Computed values

1. 6-cation-layer rutile (P42/mnm) TiO₂(110) slab in vacuum, 2×1 cell, bare, 1 Zn_Ti + 1 V_O per 38 Å² cell, dopants in the second cation layer: one-shot HSE06 on r2SCAN+rVV10 orbitals and geometries (remark: not checked against measurements) solution energy (taking up wurtzite ZnO and giving off rutile TiO2) 1.852 eV per Zn